First-principles data

vdW-DF2 run on hexagonal ScZr2Zn6 in P6/mmm, (10-10) surface plane, 6.4 Å film finished: work function φ = 4.6 eV
HSE06 run on double perovskite Ca2ScOsO6 (remark: not the ground state) finished: a = 5.448 Å, cell parameter along the b axis = 5.604 Å, c lattice constant = 9.493 Å, D_calc = 5.744 g/cm3, average nearest-neighbor distance ⟨dNN⟩ = 2.044 Å, conventional unit-cell parameter β = 124.9 °
HSE06 run on monoclinic La2ScTiO6 in P21/c, (010) surface plane, 5.7 Å film finished: theoretical Eg = 1.6 eV
r2SCAN run on orthorhombic ScCuB in Cmcm finished: a = 3.440 Å, cell parameter along the b axis = 13.94 Å, c lattice constant = 3.126 Å
r2SCAN run on bcc tantalum metal, Y(Ta) defect, 1 in 32 finished: D(E) averaged from about 0.4 eV below to about 0.4 eV above EF = 1.262 states/eV per atom
HSE06 run on monoclinic Sc5SeS5 in C2/m, (100) surface plane, 16.4 Å film finished: theoretical Eg = 0.0 eV
r²SCAN+D3(BJ) run on triclinic HfTiZr2Se2Te6 in P1 finished: volume per atom = 29 Å³ per atom
r²SCAN+SOC run on orthorhombic TaPd2 in Immm, Ag(Ta) defect, 1 in 9 (remark: doubtful: it includes the strain energy of another functional's geometry) finished: substitution energy = 1.4 eV
r2SCAN run on rhombohedral CrGaB2O6 in R-3 finished: largest single-site spin moment (m_max) = 2.881 Bohr magnetons
HISS run on orthorhombic In2MnTeO8 in Cmmm finished: theoretical largest Eg near the Fermi energy = 2.784 eV, theoretical gap between the highest occupied and lowest unoccupied levels = 2.784 eV, largest single-site spin moment (m_max) = 2.815 Bohr magnetons
r²SCAN+rVV10 run on orthorhombic InGaPSb in Pmm2, (100) surface plane, 10.5 Å film finished: surface energy σ = 0.6 J m⁻²
r²SCAN+D3(BJ) run on triclinic Zr2SO3I4 in P1 finished: CBM effective mass = 2.08 mₑ
EV93 run on Y2Ti2O5S2 in I4/mmm, (101) surface, 7.4 Å film finished: VBM depth below vacuum = 4.6 eV
PET-OMat-S (machine-learned potential) run on tetragonal Sc5Pd4Au in P4/mmm finished: ΔEf = -0.9 eV atom⁻¹
HSE06 run on tetragonal Mo4BSi in P4/mcc, (101) surface plane, 9.2 Å film finished: work function φ = 4.2 eV
r²SCAN+rVV10 run on monoclinic CaTiF5 in C2/c, Pb(Ti) defect, 25% Pb finished: net spin magnetic moment per cell = 2 Bohr magnetons, largest single-site spin moment (m_max) = 0.654 Bohr magnetons